First-principles data

[DFT-r2SCAN] ZrYN2 in R-3m, rhombohedral, Nb substitutional on Zr (NbZr), 1 out of 7: density of states N(E) averaged over approximately E_F ± 0.4 eV = 0.229 states/eV per atom